At the SevenNet-l3i5 (machine-learned potential) level, trigonal BTO (BaTiO₃) (P3m1, no. 156) shows an E_f of -2.56 eV per atom. In the lab, BaTiO3 (P4mm) shows a formation enthalpy of -1659.8 kJ/mol (298 K).